[r2SCAN] tetragonal FeRhAl2 in I4/mmm: volume = 13.0 Å³ per atom
[r2SCAN+U] rhombohedral BaNi2SiO6 in R-3m: volume = 12.6 Å³ per atom
[r2SCAN] hexagonal IrB in P-6m2: volume = 10.8 Å³ per atom
[r2SCAN] cubic Cs7LiGe8 in Pa-3: volume = 39.1 Å³ per atom
[r2SCAN] monoclinic Mn3Ga2Al2 in C2/m: volume = 14.1 Å³ per atom
[r2SCAN] monoclinic FeSi in C2/m: volume = 12.2 Å³ per atom
[r2SCAN+U+rVV10] Y2BiNiO6 in P1: volume = 13.5 Å³ per atom
[r2SCAN] tetragonal Ni2Pd3 in P4/nmm: volume = 13.2 Å³ per atom
[PBEsol] rhombohedral NaTi2VN4 in R-3m: volume = 9.9 Å³ per atom
[r2SCAN] orthorhombic TiMnSi2 in Cmmm, spin-unpolarized: volume = 12.9 Å³ per atom
[r2SCAN] monoclinic CoTi2WN5 in Cm: volume = 10.6 Å³ per atom
[r2SCAN] tetragonal BaAg2SiS4 in I-42m: volume = 23.1 Å³ per atom